Simulation summary

amorphous oxide of In and Zn in the atomic ratio 2:1, Zn atom (bonded to 4 O; 3.75 Å from the defect) at an O vacancy (charge 0; the missing O was bonded to 3 In; nearest metals In at 1.3 Å, In at 1.7 Å, In at 3.4 Å, Zn at 3.5 Å and In at 3.5 Å); HSE06 on r2SCAN geometries (remark: such values missed their lab check; a learned potential made the glass; the structure isn't a minimum in HSE06; it may ionize in a larger cell; includes a lasting rearrangement of the glass); electric quadrupole interaction constant C_Q(⁶⁷Zn) 23.0 MHz
anion-substituted WZ Zn0.67Mg0.33O ([S] = 8.33% of anions), zero pressure, one Zn32Mg16O44S4 SQS; r2SCAN+rVV10; density ρ 4.687 g cm⁻³; effective polar phonon frequency perpendicular to c 426 cm⁻¹; effective polar phonon frequency parallel to c 393 cm⁻¹
H at an interstitial site near the interface between the MoS2 monolayer and its amorphous SiO2 overlayer, 0.4 Å into the monolayer MoS2 from interface 1, bonded to 1 O at charge +1, bonded to 1 S at charge -1, Fermi level at the VBM of monolayer MoS2, against H2 molecules; HISS (remark: one site in one model; its depth differs with its charge; not checked against measurements); formation energy of the defect with charge q = +1 -0.09 eV
Ta substituting on the W site at the (211) twin interface in C11b-type WSi2, solute coverage of one atom per 0.85 nm²; RPBE (remark: not checked against measurements); Δ(2γ_int) per solute atom in the Rice-Wang model, solute at its most stable site on either fracture surface (negative = embrittling) 0.22 eV
HfO2, recoiling O atom, monoclinic baddeleyite structure, axes a < b < c, β = 99°, bonded to 3 Hf, 192-atom cell at 0 K, kicked about 3° off [100], 34° from pointing at a bonded neighbour, on a line that passes 1.1 Å from the O atom 2.8 Å ahead, one trajectory after a recoil of 27.1 eV; DFT-r2SCAN (remark: not checked against measurements); highest potential energy of any trajectory frame, referenced to the ideal crystal 18.79 eV
amorphous InGaZnO_x (In/Ga/Zn molar ratio 1/4/1), In atom (with a share of the trapped electrons; neighbours O at 2.13, 2.19 and 2.21 Å; nearest metal Ga at 2.80 Å; 4.32 Å from the defect) at interstitial H (charge -1; as a hydroxyl; nearest metals Ga at 2.3 Å, Zn at 2.6 Å, Ga at 2.6 Å, In at 2.8 Å and Zn at 2.9 Å); LAK on r2SCAN geometries (remark: such values missed their lab check, which had only other elements; a learned potential made the glass; metals trap two of the electrons, and in HSE06 such forms are almost never as stable as charge +1; includes a lasting rearrangement of the glass); ¹¹⁵In nuclear quadrupole coupling constant (C_Q) -351 MHz; EFG tensor asymmetry 0.45
GaSb (space group F-43m) doped with 5.5×10²⁰ cm⁻³ Ge occupying 3.12% of the Ga sublattice, ordered neutral dopants, r2SCAN+rVV10 lattice parameters of the pristine host, spin-orbit coupling neglected; DFT-r2SCAN (remark: not checked against measurements); Fermi energy referenced to the CBM (RBA, dopant-free host, same electron density) 0.544 eV; rigid-band density of states at the Fermi level of the undoped host at the same electron concentration 3e+21 per eV per cm³
near-interfacial V_O in an amorphous Y2O3/SiO2 bilayer, both layers amorphous, distance to interface 1 = 0.7 Å, in a-Y2O3, nearest neighbors 1 × Si, 3 × Y; HISS (remark: one site in one model; shallow levels aren't counted; a nearby site is lower; a lower state of another sort isn't counted; a lower structure may be missing); stable charge state at the a-Y2O3 VBM 2 e; stable charge state at the CBM of amorphous Y2O3 0.00 e
decomposition of HCOOH* into CHOH* and O* over Rh(211) with MeCp preadsorbed at 1.7 × 10¹⁴ cm⁻², surface cell area 1.78 nm²; rev-vdW-DF2 (remark: this method missed its lab check on clean surfaces' barriers; the layer has a lower arrangement that the search missed); forward barrier E_a,fwd, referenced to the adsorbed reactant 0.84 eV; reverse barrier height, E_b,rev, from products at infinite separation on the surface 1.06 eV
Si dangling bond (backed by three Si) with added Br near the interface of SiO2 on Si0.75Ge0.25(001) strained to Si, z = 0.8 Å into Si0.75Ge0.25, with z = 0 at interface 2; DFT-r2SCAN (remark: one site in one model; shallow levels aren't counted; a lower structure may be missing); thermodynamically stable charge state for all Fermi levels in the Si0.75Ge0.25 gap 0.00 e
periclase (MgO), Ag on the Mg site, charge +2, spin 1/2, about D4h symmetry, nucleus: Mg with 6 O at 2.05 to 2.17 Å, 3.03 Å from the atom with the most spin, mean of 8 alike; DD-PBE0 on HSE06 geometries; spin-up minus spin-down electron count in the atom's Voronoi cell -0.003 electrons
wurtzite GaN in P63mc, S on N's site next to a vacancy of N, charge +1, C1 symmetry; RPBE at r2SCAN's lattice; mean S–Ga distance (defect S to 4 Ga neighbours) 2.280 Å
wurtzite AlN in #186, defect pair of Y on the Al site and Si on the Al site, defect charge 0, C1 point symmetry; HSE06 at r2SCAN's lattice; mean Si–N distance (defect Si to 3 N neighbours) 1.793 Å
Al(C2H5)2(MeCp) adsorbed on Al-terminated D023-ZrAl3(110); optB88-vdW//rev-vdW-DF2 (remark: the same calculation in rev-vdW-DF2 missed its lab check; some starts fell apart, so it may be short-lived); E_ads (negative if bound) -1.29 eV; ΔE_f (vs. Al(s), CH4(g), H2(g)) 7.67 eV
RuCl2(CO)3 adsorbed on Ru(0001) already carrying 13.8 Al adatoms per square nanometre, surface cell area 1.02 nm²; RPBE//rev-vdW-DF2 (remark: the same calculation in rev-vdW-DF2 missed its lab check on clean surfaces; an adsorbed state may be short-lived; it may split as it lands); E_ads (negative if bound) -1.86 eV; ΔE_ads relative to the clean surface (positive = weaker adsorption) 0.84 eV
Zr-substituted wurtzite ZnO (cation-site fraction 4.17%) with compensating cation vacancies (cation-site fraction 4.17%), unstressed, one Zn44Zr2O48 SQS, +P to −P along the lowest unconstrained path located, 48 f.u. switched; r2SCAN+rVV10; transition-state cell volume normalised by the number of cation sites 24.14 Å³; axial ratio c/a at the transition state 1.581; theoretical electronic band gap (at the transition state) 1.12 eV